Computed values

Crystal; Symmetry; measured; Functional; Result
Pd3Te2; P21/m; Pd3Te2 (Rh3Te2 type, Cmcm): density = 9.87 g/cm³ (X-ray density, X-ray diffraction); r2SCAN; "density 8.88 g/cm³; energy relative to competing phases 85 meV per atom; atomisation energy per atom 3.68 eV per atom; N(E_F) 0.51 per eV per atom"
rhodium iridium sulfide (RhIr2S4); Fd-3m; -; r2SCAN; mean atomic volume 17.2 Å³ per atom